Simulation summary

B2Ga2In3P7 in R3m / r2SCAN / energy of formation -0.12 eV per atom
ordered Hf0.5Zr0.5RuSb in P-4m2 / r2SCAN+SOC / energy of formation -0.63 eV per atom
KVCl6 in R-3 / r2SCAN / energy of formation -1.46 eV per atom
ordered Ga0.25Al0.75P0.25Sb0.75 in Cm / PET-OMat-S (machine-learned potential) / energy of formation -0.21 eV per atom
GaGeLaPt2 in I4mm / OFR2 / energy of formation -0.93 eV per atom
ordered HfCl2I1.5Br0.5 in P1 / r2SCAN+D3(BJ) / energy of formation -1.80 eV per atom
HfTi2InB in P4/mmm / r2SCAN / energy of formation -0.46 eV per atom
AlCu2La in P63/mmc / PET-OMat-S (machine-learned potential) / energy of formation -0.34 eV per atom